NiAs-type SnAu by r2SCAN meta-GGA (remark: not checked against measurements) → Sharvin conductance per unit area through the (0001) plane 0.680 ×10¹⁵ S/m², Sharvin conductance per unit area through the (10-10) plane 0.699 ×10¹⁵ S/m², Sharvin conductance per unit area through the (11-20) plane 0.712 ×10¹⁵ S/m², Sharvin conductance per unit area through the (10-11) plane 0.672 ×10¹⁵ S/m², direction-averaged specific Sharvin conductance 0.677 ×10¹⁵ S/m²
In-Ga-Zn oxide (amorphous, 1:2:1 metal atomic ratio), Ga atom (neighbours O at 1.84, 1.89, 1.94, 2.04 and 2.04 Å; nearest metal Zn at 2.83 Å; 4.02 Å from the defect) at an O vacancy holding one H (charge 0; as H on metal; the missing O was bonded to 2 Ga and 1 Zn; nearest metals Ga at 1.6 Å, Zn at 2.1 Å, Ga at 2.3 Å, Ga at 3.1 Å and Zn at 3.1 Å) by HSE06 on r2SCAN geometries (remark: not checked against measurements; a learned potential made the glass; this method's Ga and In couplings were 30 to 70% too small in two measured radicals; the isotropic part lacks core polarization; this form is never the stable one in HSE06) → isotropic ⁶⁹Ga hyperfine interaction A_iso 24.7 MHz, ⁶⁹Ga principal hyperfine coupling (smallest in magnitude) 22.6 MHz, principal value of A(⁶⁹Ga) with the second-largest magnitude 23.1 MHz, largest-magnitude principal component of the gallium-69 hyperfine interaction 28.4 MHz
gas-phase dissociative ionization e⁻ + AlCl(OSiMe3) → Al(OSiMe3) + Cl⁺ + 2 e⁻ by CCSD(T)//ωB97X-D3(BJ) (remark: not checked against measurements) → thermochemical threshold at 0 K 15.84 eV
antiphase boundary on (1 1 0) with displacement vector 1/2[1 -1 0] in L12 Al3Sc by r2SCAN meta-GGA → excess volume per area, ΔV/A 0.19 Å, d_min(Al-Al) 2.88 Å, closest Al-Sc approach 2.84 Å, d_min(Sc-Sc) 3.18 Å
monoclinic ZrO2 (P21/c), interstitial N, charge +2, spin 1/2, about C1 symmetry, nucleus: Zr with 7 O at 2.02 to 2.26 Å and 1 N at 2.61 Å, 2.61 Å from the atom with the most spin by DD-PBE0 on HSE06 geometries (remark: the isotropic part lacks core polarization) → anisotropic component (A∥ − A_iso)/2 of the ⁹¹Zr hyperfine tensor -0.99 MHz
Si0.5Ge0.5(100)-(2×1) slab with every dimer atom bonded to a single H, etch step (*Ge)(*GeH)(*Si)SiH + HF(g) → (*Ge)(*GeH)(*Si)SiF + H2(g) (HF replacing H), at a site where one Si atom starts bonded to H at 1.49, Si at 2.36, Ge at 2.40, Ge at 2.45 Å, 1.22 nm² cell by rev-vdW-DF2//r2SCAN+rVV10 (remark: r2SCAN+rVV10 missed its lab check on barriers; one random arrangement of the alloy) → activation energy E_a, referenced to the adsorbed state 1.21 eV, apparent activation barrier relative to the separated reactants 1.02 eV, energy barrier of the back reaction from the adsorbed products 2.07 eV, overall energy barrier, desorption included (largest energy rise from any state to any later state) 1.21 eV
ZnO (P63mc) with F on 2.78% of the O sites (1.2×10²¹ cm⁻³), periodic array of neutral dopants, at the undoped r2SCAN lattice, no spin-orbit coupling by TASK on r2SCAN geometries (remark: not checked against measurements) → electron Fermi energy (E_F − E_c) with the donors replaced by host atoms and their electrons compensated by jellium 1.150 eV
baddeleyite-type HfO2, nearest-neighbor N_i–N_i pair, charge +2, at a 3-fold site of O, C1 symmetry, local vibrational mode: the 2nd highest of 4 by PBEsol at r2SCAN's lattice (remark: its lab check passed, but had no case like this) → ω_harm 1216 cm-1
electron-impact fragmentation of YH3 gas into the cation YH2⁺ and the atomic anion H⁻ by PBE0-D3(BJ)//ωB97X-D3(BJ) (remark: not checked against measurements) → thermochemical threshold at 0 K 8.53 eV
reaction cyclo[CH(SiCl2)CHCHCHCH]* → (Cp)* + SiCl2* on Ni/Si-terminated NiSi(010) (axes b < a < c) by r2SCAN+rVV10//rev-vdW-DF2 (remark: not checked against measurements) → reaction energy for separately adsorbed reactants and products -0.33 eV
initially bare Si(100), with buckled dimers (p(2×2)), then modified (added Cl: 3.4 per nm²), recoil ejection of SiCl from the surface, kick along the outward normal to the group SiCl as a whole, which has 3 Si-Si bonds to the surface and whose Si lies 1.94 Å below the highest atom, 1.18 nm² cell at 0 K, one trajectory after a recoil of 9.252 eV by r2SCAN molecular dynamics → E_kin,⊥(SiCl) at t = 9.83 fs 8.29 eV, E_kin,⊥(SiCl) at t = 20.48 fs 6.22 eV, E_kin,⊥(SiCl) at t = 34.36 fs 3.91 eV, E_kin,⊥(SiCl) at t = 51.15 fs 2.70 eV, E_kin,⊥(SiCl) at t = 69.59 fs 1.85 eV, E_kin,⊥(SiCl) at t = 93.03 fs 1.14 eV
CH3CHCH(a) → CH3CCH(a) + H(a) on TiN(100)-N/Ti by r2SCAN+rVV10//rev-vdW-DF2 (remark: not checked against measurements) → reaction energy for separately adsorbed reactants and products 1.36 eV
W (110), bare, reaction Mo(CO)6 → Mo(CO)6* (between the inhibitors) at a full inhibitor layer of butyl(dimethylamino)dimethylsilane (bound by SiMe2(nBu)(NMe2) → SiC8H20N* + ½ H2; 2.0 per nm²), 1.48 nm² cell by r2SCAN+rVV10 (remark: not checked against measurements; the inhibitors move aside, over an unknown barrier; the top may be a constrained point on the way into the layer) → ΔE_TS (vs. separated reactants) 1.06 eV, activation energy E_a referenced to the adsorbed state 1.63 eV
gas-phase dissociation In(vinyl)3 → In(vinyl)2 + C2H3 by B2GP-PLYP-D3(BJ)//ωB97X-D3(BJ) (remark: not checked against measurements) → bond dissociation energy at 0 K 3.09 eV
Ru (0001), bare, reaction HfCp(NMe2)3 → Hf(C5H5)(NMe2)2* + NMe2* (HfCp(NMe2)3 = (cyclopentadienyl)tris(dimethylamido)hafnium) at a full inhibitor layer of benzaldehyde (bound by benzaldehyde → C7H5O* + ½ H2; 2.5 per nm²), less one molecule per cell,, 1.57 nm² cell, gas at 10 Pa by transition-state theory on r2SCAN+rVV10 (remark: not checked against measurements; with estimated vibrations) → log10 of the first-order pre-exponential factor for reaction of the adsorbed species in s⁻¹ at 250 °C 8.4, log10 of the forward rate constant from the adsorbed state (s⁻¹) at 250 °C -8.7
cubic In2O3, Zr_In, on the 24d site with 6 O neighbours at a mean 2.19 Å by DD-RSH-CAM → closest zirconium–oxygen distance, charge state +1 2.06 Å, magnitude of the Zr displacement from its lattice site for defect charge +1 0.00 Å
non-crystalline InGaZnO4 formed by cooling at 270 kelvin per picosecond, O atom (bonded to 1 In, 1 Ga and 1 Zn at 1.80 to 2.05 Å), defect-free, quenched sample 8 by r2SCAN with semicore states (remark: such values missed their lab check; a learned potential made the glass) → ¹⁷O quadrupolar coupling constant C_Q 4.34 MHz
neutral loss of NH2 on electron ionization of gaseous AlCl(NH2) (products: AlCl⁺ + NH2 + 2 e⁻) by r2SCAN-D4//ωB97X-D3(BJ) (remark: not checked against measurements) → thermochemical threshold at 0 K 11.62 eV
the reaction AlH3(N(CH3)3)* → AlH2(N(CH3)3)* + H* on Cu(111) by harmonic transition-state theory on r2SCAN+rVV10//rev-vdW-DF2 (remark: the same calculation in rev-vdW-DF2 missed its lab check on barriers; it probably has a faster way to split) → log10 of the forward rate constant in s⁻¹ at 200 °C 12.9, log10 of the forward rate constant in s⁻¹ at 300 °C 12.9, log10 of the forward rate constant in s⁻¹ at 400 °C 12.9, log10 of the reverse rate constant in s⁻¹ at 300 °C, per site at unit coverages 11.5, log10 of the reaction probability per incident gas molecule at 300 °C 0.0
gaseous Ir(iPr-amd), name: (N,N'-diisopropylacetamidinato)iridium by ωB97M-V//ωB97X-D3(BJ) (remark: a ground state's spin is unsure) → Ir 5d character of the added electron's orbital after structural rearrangement of the anion 79 %, N 2p character of the added electron's orbital after structural rearrangement of the anion 14 %, square root of the mean-square radius of the rearranged anion's excess-electron orbital 1.6 Å
monoclinic (P21/c) ZrO2 with Lu on 6.25% of the cation sites and Nb on 6.25% of the cation sites, stress-free, one quasi-random Zr28Lu2Nb2O64 cell by r2SCAN meta-GGA (remark: not checked against measurements) → shortest edge length of the pseudo-cubic unit cell 5.151 Å, intermediate pseudo-cubic cell parameter 5.224 Å, longest pseudocubic lattice parameter 5.330 Å
β-Ga2O3 (C2/m) with Tl on 8.33% of the Ga sites (3.2×10²¹ cm⁻³), periodic array of neutral dopants, site beside 6 O, at the undoped r2SCAN lattice, site symmetry m, no spin-orbit coupling by r2SCAN meta-GGA (remark: not checked against measurements) → doping-induced valence band edge shift (aligned at the host cores) -0.007 eV, spectral weight retained by the valence band edge 77 %, Tl character at the top of the valence band 2.1 %, doping-induced conduction band edge shift (aligned at the host cores) -0.290 eV, remaining spectral weight at the bottom of the conduction band 94 %, thallium character of the conduction band edge 16 %
formation of the C2HF⁺ fragment ion via e⁻ + CHF=CF → C2HF⁺ + F + 2e⁻ in the gas phase, parent molecule: 1,2-difluorovinyl radical by ωB97M-V//ωB97X-D3(BJ) (remark: not checked against measurements) → thermochemical threshold at 0 K 13.35 eV
4H-SiC (#186), nearest-neighbor F_i–Al_Si pair, 4H polytype, charge 0, Cs symmetry by RPBE at r2SCAN's lattice → fluorine–carbon bond distance in the defect center 1.468 Å, aluminum–fluorine bond distance in the defect center 1.750 Å
bare (111)-oriented iridium surface, C atom (bonded to N and 2 C, and to Ir of the surface; one of 2 alike) of intact adsorbed benzotriazole, coverage 0.98 per nm² by PBEsol ΔSCF on r2SCAN+rVV10 geometries (remark: its lab check passed, but had no case like this) → C 1s binding energy (referenced to the Fermi level, calibrated to one measured line) 285.44 eV
HCOOH* → HCOO* + H* on Rh(111) precovered with 4.0 CH3C/nm², 1.01 nm² cell by RPBE//rev-vdW-DF2 (remark: any barrier to entering the layer is left out) → transition-state energy relative to the gas-phase reactant 0.37 eV
the aqueous oxidation of the Ge-Ge bond of GeH2F-GeH3 (a cluster model of germanium) by H2O2, 3 further explicit waters, etchant at 1 mol/L, an alternative to the lowest path found, one-step oxidation by r2SCAN-D4/SMD//B3LYP-D4 (remark: this method missed its lab check; ωB97M-V's barriers for Ge and SiGe are far above those from measured etch rates) → largest free energy barrier at 25 °C measured from the reactants or any preceding minimum 90.5 kJ/mol
amorphous Si3N4 with 4.3 NH2 and 4.3 NH per 100 Å² of surface, reaction N-[C3H7Cl2Si]* + MoCl5 → N-MoCl4* + [C3H7Cl2Si]Cl at a full inhibitor layer of trichloro(propyl)silane (bound by Si(nPr)Cl3 + H* → SiC3H7Cl2* + HCl; 2.6 per nm²), 1.16 nm² cell, gas at 10 Pa by transition-state theory on rev-vdW-DF2//r2SCAN+rVV10 (remark: not checked against measurements; from a constrained structure, not a true saddle; its edge-sharing tetrahedra may be unusually reactive; one patch of a glass that a learned potential made; the final products' energy is unknown; the slab has a lower form; with estimated vibrations) → log10 of the net rate per site in s⁻¹ at 250 °C, ignoring competing reactions -31.6, log10 of the net rate per site in s⁻¹ at 400 °C, ignoring competing reactions -25.0, log10 of the net rate per site in s⁻¹ at 550 °C, ignoring competing reactions -20.8
free pair of neutral nickel and osmium atoms, lowest electronic state found by scalar-relativistic r2SCAN → E_HOMO at R = 0.8 Å -4.90 eV, E_HOMO at R = 0.9 Å -4.81 eV, E_HOMO at R = 1 Å -4.68 eV, E_HOMO at R = 1.1 Å -4.51 eV, E_HOMO at R = 1.2 Å -4.34 eV, E_HOMO at R = 1.3 Å -4.20 eV
[AsCl3] species in an aqueous medium, trigonal pyramidal, singlet by B3LYP-D4/C-PCM with no outer waters → highest ν_harm 369 cm-1
gas-phase dissociative electron attachment e⁻ + ScMe2(OH) → ScMe2⁻ + OH by PBE0-D3(BJ)//ωB97X-D3(BJ) (remark: not checked against measurements) → thermochemical threshold at 0 K 4.67 eV
CH3CH2CH2CH2* → CH3CH2CH2CH* + H* on Pt(111) by r2SCAN+rVV10//rev-vdW-DF2 (remark: the same calculation in rev-vdW-DF2 missed its lab check) → forward activation barrier from the adsorbed reactant 0.65 eV